MnCa₄O₅ (R3̄m, rhombohedral)
functional: DFT-r2SCAN
maximum local magnetic moment: 4.25 Bohr magnetons
magnetic polarization J: 0.00 T
energy gain of the FM state over the most stable alternative spin configuration: -63 meV per magnetic atom

TaCsCl₆ (C2/c, monoclinic)
functional: DFT-r2SCAN
mean atomic volume: 30.1 Å3/atom

U₄C₂N (R3̄m, rhombohedral)
functional: DFT-r2SCAN
crystallographic density Dx: 14.68 g/cc
cohesion energy: 6.47 eV/atom
DOS at EF: 1.607 per eV per atom

ZnSrPF (P4/nmm, tetragonal)
functional: DFT-r2SCAN
calculated minimum vertical gap between the valence and conduction bands: 1.18 eV

Nb₂KO₃N (Pm, monoclinic), spin polarization neglected
functional: r2SCAN+rVV10
crystallographic density Dx: 4.44 g/cc
cohesion energy: 6.12 eV/atom

SnNi₃Ca₂ (P6₃/mmc, hexagonal)
functional: DFT-r2SCAN
formation energy from the elements: -0.25 eV/atom

Ir₃RhB₄ (P6₃/mmc, hexagonal)
functional: DFT-r2SCAN
net magnetization: 0.00 μ_B/atom

arsenopyrite-type FeAsTe, spin polarization neglected
functional: DFT-r2SCAN
mean atomic volume: 17.9 Å3/atom

Y2CSe (R-3m)
functional: DFT-r2SCAN
calculated minimum vertical gap between the valence and conduction bands: 0.49 eV

SnTlHg₄Sr₂ (P4/mmm, tetragonal)
functional: DFT-r2SCAN
crystallographic density Dx: 9.84 g/cc
decomposition energy (negative if stable): 43 meV atom⁻¹
cohesion energy: 1.78 eV/atom
DOS at EF: 0.44 per eV per atom

Ga₂CaSb₂O₇ (R32, rhombohedral)
functional: r2SCAN+rVV10
net magnetization: 0.00 μ_B/atom

Ba2Bi2O5 (P21/m)
functional: DFT-HSE06
mean atomic volume: 21.8 Å3/atom

Ga2Se5 (I4/m)
functional: DFT-PBE
mean atomic volume: 26.5 Å3/atom

Co₄Cs₆O₁₁ (C2/m, monoclinic)
functional: r2SCAN+U
net magnetization: 0.00 μ_B/atom

Ba3Mo2O5N2 (I4/mmm), double counting: following, kelvin: 600
functional: PBEsol+DMFT at 600 K, paramagnetic
paramagnetic DMFT band gap: 0.0 eV
m*/m_band (DMFT): 2.2
DMFT-calculated electronic heat capacity coefficient per f.u.: 14.0 mJ/(mol K²)
largest long-lived local moment of the paramagnet along a single axis from dynamical mean-field theory: 0.5 Bohr magnetons
largest instantaneous local magnetic moment along one axis from DMFT: 1.66 Bohr magnetons

YThW2N6 (Imm2)
functional: DFT-PBE
mean atomic volume: 12.3 Å3/atom

Ga₄Au₃IrGd₂ (P4mm, tetragonal)
functional: DFT-r2SCAN
net magnetization: 0.00 μ_B/atom

Mo₂YSi₂C (P4/mmm, tetragonal)
functional: DFT-r2SCAN
net magnetization: 0.00 μ_B/atom

Bi₂Ba₄Te (I4/mmm, tetragonal)
functional: DFT-HSE06
mean atomic volume: 52.2 Å3/atom

ilmenite-type SnMgO₃ (R3̄, rhombohedral)
functional: r2SCAN+rVV10
mean atomic volume: 11.2 Å3/atom

Al₃Ni (Cmcm, orthorhombic)
functional: DFT-PBE
mean atomic volume: 14.8 Å3/atom

Al₂Mg₆O₉ (P3̄1m, trigonal)
functional: r2SCANh
calculated minimum vertical gap between the valence and conduction bands: 6.77 eV
crystallographic density Dx: 3.67 g/cc
decomposition energy (negative if stable): 76 meV atom⁻¹

Mn11SiO24 (P2)
functional: r2SCAN+U
crystallographic density Dx: 5.21 g/cc
decomposition energy (negative if stable): 37 meV atom⁻¹

Cu₂Na₃Te₃ (C2/m, monoclinic)
functional: DFT-HSE06
calculated bandgap energy: 1.33 eV

Al₃Ir₂RhZr₃ (P6̄2m, hexagonal)
functional: DFT-r2SCAN
crystallographic density Dx: 9.00 g/cc
cohesion energy: 6.27 eV/atom
DOS at EF: 0.533 per eV per atom

CoCs₂O₃ (I2₁2₁2₁, orthorhombic)
functional: r2SCAN+U
formation energy from the elements: -1.23 eV/atom

HgF₂ (P6₃/mmc, hexagonal)
functional: DFT-HSE06
calculated bandgap energy: 2.31 eV

Ra₂Tl₂O₅ (Pbam, orthorhombic)
functional: DFT-r2SCAN
formation energy from the elements: -1.67 eV/atom

NiI₂ (Fd3̄m, cubic)
functional: constrained RPA (on PBEsol's bands without spin)
on-site Coulomb repulsion U in the frontier d bands from constrained RPA: 1.5 eV
on-site exchange interaction J of the frontier d bands in the constrained random-phase approximation: 0.27 eV
cRPA U/W ratio of the frontier d bands: 1.56
ratio of the intersite electron-transfer energy cost to the hopping-induced orbital broadening: 1.89

NiCeRa₃O₆ (R3̄c, rhombohedral)
functional: DFT-r2SCAN
mean atomic volume: 17.3 Å3/atom

KRbTe (P6₃/mmc, hexagonal)
functional: DFT-HSE06
calculated minimum vertical gap between the valence and conduction bands: 2.43 eV

Nb₃O₇ (I4̄m2, tetragonal)
functional: DFT-r2SCAN
crystallographic density Dx: 4.75 g/cc
decomposition energy (negative if stable): 37 meV atom⁻¹
cohesion energy: 6.75 eV/atom
DOS at EF: 0.29 per eV per atom